First-principles data

At the optB88-vdW level, orthorhombic BeHg3Te2S2 [Cmm2, no. 35] (remark: doubtful: the cell and its end members may not have kept one structure) shows an energy of mixing ΔE_mix (reference states: BeHg3Te4 and BeHg3S4, both in space group P-43m) of 21.07 meV atom⁻¹.
At the optB88-vdW level, BeHg3TeS3 [R3m] shows an energy of mixing ΔE_mix (reference states: BeHg3Te4 and BeHg3S4, both in space group P-43m) of 12.34 meV atom⁻¹.